YSiF7 (P21)
functional: DFT (r2SCAN)
Kurtz–Perry effective second-harmonic generation coefficient d<sub>KP</sub>: 0.17 pm/V
largest second-harmonic generation d coefficient for all-parallel polarisations: 0.35 pm/V
Miller's ratio: 0.127 pm/V

GeO (P212121)
functional: DFT (r2SCAN)
Kurtz–Perry effective second-harmonic generation coefficient d<sub>KP</sub>: 1.30 pm/V
largest second-harmonic generation d coefficient for all-parallel polarisations: 1.78 pm/V
Miller's ratio: 0.008 pm/V

O<sub>4</sub>SnZr (I-4m2, No. 119)
functional: DFT (r2SCAN)
Kurtz–Perry effective second-harmonic generation coefficient d<sub>KP</sub>: 1.23 pm/V
largest second-harmonic generation d coefficient for all-parallel polarisations: 1.67 pm/V
Miller's ratio: 0.048 pm/V

CaLa<sub>2</sub>Se<sub>4</sub> (I-42d, No. 122)
functional: DFT (r2SCAN)
Kurtz–Perry effective second-harmonic generation coefficient d<sub>KP</sub>: 6.23 pm/V
largest second-harmonic generation d coefficient for all-parallel polarisations: 8.52 pm/V
Miller's ratio: 0.021 pm/V